Computed values

In2Ga2SSe3 (space group Pm), -3.6% biaxial strain in the (001) plane
functional: r²SCAN+D3(BJ)
hole mass (harmonic mean over directions): 0.385 m_e
energy relative to the unstrained cell: 24.04 meV/atom
mean in-plane stress, positive in tension: -4.270 GPa

triclinic C12H10N2Te2 (space group P1)
functional: r²SCAN+D3(BJ)-ATM+SOC
remark: doubtful: the cell isn't fully relaxed
hole mass (harmonic mean over directions): 6.199 m_e

trigonal cesium hexafluoromanganate(IV) (space group P-3m1), biaxial ε∥ = +2%, (0001) plane
functional: r²SCAN
remark: doubtful
hole mass (harmonic mean over directions): 9.180 m_e

orthorhombic BeHgCdS3 (beryllium mercury cadmium sulfide) (space group Imm2)
functional: LDA
hole mass (harmonic mean over directions): 0.258 m_e

tetragonal Cd4ZnSe5 (cadmium zinc selenide) (space group I-4), biaxial ε∥ = -1.2%, (001) plane
functional: PBEsol
hole mass (harmonic mean over directions): 0.150 m_e
energy relative to the unstrained cell: 1.376 meV/atom
mean in-plane stress, positive in tension: -0.608 GPa

C4H8Cl2N8Zn (space group P21/c)
functional: r²SCAN+D3(BJ)
hole mass (harmonic mean over directions): 5.945 m_e

rhombohedral GaCrB2O6 (space group R-3), uniaxially strained by +2.25% along [0001], zero transverse strain
functional: PBEsol
remark: doubtful
hole mass (harmonic mean over directions): 4.084 m_e

tetragonal SiGeS4 (space group I-4), under biaxial strain of -3% in the (100) plane, other dimensions fixed
functional: MS1
remark: doubtful
hole mass (harmonic mean over directions): 1.144 m_e

rhombohedral Ir4Sb4TeS3 (space group R3)
functional: MS-B86bl
hole mass (harmonic mean over directions): 0.415 m_e
median energy of the optical transitions: 3.555 eV

tetragonal Mg4PbS3Se2 (space group I4mm)
functional: WC
hole mass (harmonic mean over directions): 0.904 m_e

LiCdCl3 (space group Cmc21)
functional: rev-vdW-DF2
hole mass (harmonic mean over directions): 1.315 m_e

orthorhombic CCl3F (space group Pnma), at p = 6 GPa
functional: rVV10
hole mass (harmonic mean over directions): 3.258 m_e

monoclinic NaInAs (sodium indium arsenide) (space group C2/m)
functional: r²SCAN
hole mass (harmonic mean over directions): 0.435 m_e

triclinic C10H16N2Se2 (space group P-1), at p = 1 GPa
functional: vdW-DF2
hole mass (harmonic mean over directions): 2.047 m_e

trigonal Pt2HfSe3Te3 (space group P31m)
functional: r²SCAN+D3(BJ)
hole mass (harmonic mean over directions): 0.770 m_e

monoclinic C2H4N2O2 (space group P21/c), at p = 1.5 GPa
functional: LAK
hole mass (harmonic mean over directions): 2.421 m_e

BiTlF6 (space group Fm-3m), +1.2% uniaxial strain along [001]
functional: r²SCAN
remark: doubtful
hole mass (harmonic mean over directions): 0.746 m_e

tetragonal silver perrhenate (space group I41cd)
functional: r²SCAN
remark: doubtful: two programs disagree under PBEsol
hole mass (harmonic mean over directions): 5.367 m_e

hexagonal SrNiO3 (space group P63/mmc), +1.6% biaxial strain in the (11-20) plane
functional: PBEsol
remark: doubtful
hole mass (harmonic mean over directions): 3.338 m_e

monoclinic LaHO2 (space group P21/m)
functional: PBEsol
hole mass (harmonic mean over directions): 2.945 m_e

rhombohedral ZnAs2Te (space group R3m), biaxial ε∥ = +1%, (0001) plane
functional: v2-sregTM
hole mass (harmonic mean over directions): 0.263 m_e

tetragonal GaBN2 (space group P-4m2)
functional: SCAN
hole mass (harmonic mean over directions): 0.531 m_e

orthorhombic Mo3WS2Te6 (space group Imm2)
functional: MS2
remark: doubtful
hole mass (harmonic mean over directions): 0.749 m_e

tetragonal calcium titanate (space group I4/mcm), uniaxial strain ε = -0.75% along [001]
functional: r²SCAN
hole mass (harmonic mean over directions): 1.893 m_e
energy relative to the unstrained cell: 0.686 meV/atom
uniaxial stress, positive in tension: -2.474 GPa

monoclinic Al3GaO4 (aluminum gallium oxide) (space group C2), biaxial ε∥ = -1%, (001) plane
functional: vdW-DF3-opt2
remark: doubtful
hole mass (harmonic mean over directions): 1.130 m_e

ScGeBiTe4, sheet, +1% biaxial strain in its plane
functional: r²SCAN
hole mass (harmonic mean over directions): 0.505 m_e
energy relative to the unstrained cell: 1.371 meV/atom
mean in-plane stress, positive in tension: 1.091 N/m

orthorhombic Al2PAs (space group Pmn21)
functional: vdW-DF-cx
hole mass (harmonic mean over directions): 0.389 m_e

CO2 (space group Cmce)
functional: optB86b-vdW
hole mass (harmonic mean over directions): 2.872 m_e

BI3 (space group P63/m), at 6 GPa
functional: r²SCAN
hole mass (harmonic mean over directions): 0.577 m_e

monoclinic C5H5BO4 (space group P21/c), biaxial ε∥ = -2.4%, (001) plane
functional: r²SCAN+D3(BJ)-ATM
hole mass (harmonic mean over directions): 2.226 m_e
energy relative to the unstrained cell: 1.251 meV/atom
mean in-plane stress, positive in tension: -0.956 GPa

rhombohedral La2AlInO6 (lanthanum aluminum indium oxide) (space group R-3)
functional: r²SCAN
remark: doubtful
hole mass (harmonic mean over directions): 1.557 m_e

monoclinic Ba5B3O9F (space group Cm)
functional: PBEsol
hole mass (harmonic mean over directions): 3.145 m_e